DFT results

With Boltzmann equation in r²SCAN+U, we obtain for La3CuO6 (space group No. 10) a coherence fraction κ_C/κ_L at 300 K (r2SCAN+U, BTE) of 5.00 %, a r2SCAN+U Boltzmann-transport phonon thermal conductivity anisotropy factor (highest/lowest direction) at T = 300 K of 1.22, a κ_lat along the lowest-conductivity axis (T = 300 K, BTE, r²SCAN+U) of 5.28 W m⁻¹ K⁻¹, a r2SCAN+U BTE mode-averaged phonon linewidth normalized by frequency at 300 K of 2.20 % and a Tr(κ_ph)/3 at 300 K from the phonon Boltzmann equation at the r2SCAN+U level of 5.99 W m⁻¹ K⁻¹.
With r²SCAN, static, by perturbation theory, we obtain for TlGeF3 (space group P1) a zero-frequency second-order non-linear optical coefficient d of the powder of 4.32 pm/V and a maximum co-polarised NLO coefficient d in the static limit of 9.82 pm/V.